Simulation summary

1. NiTa₂O₆ in No. 136, nonmagnetic calculation: DFT (LDA) (remark: doubtful) total energy minus that of the run with ferromagnetic starting moments 466.7 meV per Ni atom
2. Pd₂Ni₅ in No. 166, nonmagnetic calculation: DFT (LDA) (remark: doubtful: it includes the strain energy of another functional's geometry) total energy minus that of the run with ferromagnetic starting moments 62.27 meV per Ni atom
3. fcc Ni, magnetic moments reversed on every other (001) plane: optB88-vdW (remark: doubtful: it includes the strain energy of another functional's geometry) total energy minus that of the run with ferromagnetic starting moments 52.36 meV per Ni atom
4. Ag₃CdNiSe₄ in No. 215, nonmagnetic calculation: revPBE (remark: doubtful: it includes the strain energy of another functional's geometry) total energy minus that of the run with ferromagnetic starting moments 29.88 meV per Ni atom
5. BiNiO₃ in No. 161, magnetic moments reversed on every other (0001) plane: DFT-PBE total energy minus that of the run with ferromagnetic starting moments 17.07 meV per Ni atom
6. La₂NiSnO₆ in No. 14, nonmagnetic calculation: DFT-PBE total energy minus that of the run with ferromagnetic starting moments 781.8 meV per Ni atom
7. SrNiO₂ in No. 63, magnetic moments reversed on every other (100) plane: DFT (LDA) (remark: doubtful: it includes the strain energy of another functional's geometry) total energy minus that of the run with ferromagnetic starting moments 6.50 meV per Ni atom
8. Zn₂Ni₃O₅ in No. 166, nonmagnetic calculation: PBEsol+U (remark: doubtful: it includes the strain energy of another functional's geometry) total energy minus that of the run with ferromagnetic starting moments 2005 meV per Ni atom
9. Ni₃TeO₆ in No. 146, magnetic moments reversed on every other (101̄0) plane: DFT-PBE (remark: doubtful: it includes the strain energy of another functional's geometry) total energy minus that of the run with ferromagnetic starting moments -26.36 meV per Ni atom
10. Ni₂SiO₄ in No. 227, nonmagnetic calculation: DFT-PBEsol total energy minus that of the run with ferromagnetic starting moments 684.5 meV per Ni atom
11. Ni₄SiPd₃ in No. 6, magnetic moments reversed on every other (010) plane: DFT (LDA) (remark: doubtful: it includes the strain energy of another functional's geometry) total energy minus that of the run with ferromagnetic starting moments -0.35 meV per Ni atom
12. PdPtNi₆ in No. 25, magnetic moments reversed on every other (100) plane: DFT-r2SCAN (remark: doubtful: it includes the strain energy of another functional's geometry) total energy minus that of the run with ferromagnetic starting moments 92.80 meV per Ni atom
13. PtNi₄ in No. 12, nonmagnetic calculation: DFT-PBEsol total energy minus that of the run with ferromagnetic starting moments 44.11 meV per Ni atom
14. NiPt in No. 166, nonmagnetic calculation: SCAN (remark: doubtful: it includes the strain energy of another functional's geometry) total energy minus that of the run with ferromagnetic starting moments 164.4 meV per Ni atom
15. NiWO4 in P2/c, no spin: BLYP (remark: doubtful: it includes the strain energy of another functional's geometry) total energy minus that of the run with ferromagnetic starting moments 681.9 meV per Ni atom